| formula | symmetry | case | theory | remark | surface energy [J/m²] |
|---|---|---|---|---|---|
| (001) Nb4V2Si5 surface | Ibam | - | r2SCAN | - | 2.26 |
| (11-20) Fe3Rh4Si surface | R-3m | - | r2SCAN | - | 1.94 |
| Pb16Zn4Ti3SnNb8O48 | Cm | (021) surface | r2SCAN | perhaps lowered by a distortion | 0.89 |
| (111) OsAl31 surface | Pm-3m | - | r2SCAN | - | 0.96 |
| (20-1) BaCu3Sb2 surface | C2/m | - | r2SCAN | perhaps lowered by a distortion | 0.54 |
| (331) Mg3MnNi2 surface | Fd-3m | - | r2SCAN | - | 1.39 |
| (101) Ti2MoC2 surface | C2/m | - | r2SCAN | - | 2.19 |
| (001) Mn2Co2GaGe surface | Pmc2_1 | - | r2SCAN | perhaps lowered by a distortion | 1.33 |
| (131) YMnB surface | Cmcm | - | r2SCAN | - | 0.92 |
| (331) Mn2FeSi surface | F-43m | - | r2SCAN | - | 2.21 |
| (061) Hf2CuGe4 surface | Cmcm | - | r2SCAN | - | 1.35 |
| (221) Ba3Sn5 surface | Cmcm | - | PBEsol | - | 0.53 |